NaNbO3 (P4mm)
functional: HSE06
E_form: -2.63 eV per atom
experiment: NaNbO3 (Pbcm): formation enthalpy = -1315.9 kJ/mol (298 K)